DFT results

Q: What does r²SCAN+rVV10 give for a freestanding HfO$_2$ membrane with (011) faces and 6 cation layers, derived from the monoclinic P21/c polymorph (bare) (remark: not checked against measurements)?
A: The mean cation–anion bond length in cation layer 1 (numbered from the surface, average of the two faces) is 2.061 Å, the mean cation–anion bond length in cation layer 2 (numbered from the surface, average of the two faces) is 2.120 Å and the mean cation–anion bond length in cation layer 3 (numbered from the surface, average of the two faces) is 2.124 Å.